Li4CdP2 in Pmm2 by r2SCAN+rVV10 → V/N 15.6 Å³ per atom
Hg3Se2Br2 in Pmc21 by a calculation of effective masses (r2SCAN on HSE06+D3's structure, without spin-orbit coupling) → minimum eigenvalue of the hole effective-mass tensor 0.19 m0, hole effective mass in the heaviest direction 31.3 m0, energy separation between the highest and second-highest valence bands at the VBM k-point 0.18 eV, minimum CB to CB+1 separation ΔE_min around the CBM 1.26 eV, smallest energy separation to the next band among states near the valence band maximum 0.10 eV